Simulation summary

InSbTe3 [Cmc21]
functional: HISS
computed smallest direct gap: 1.317 eV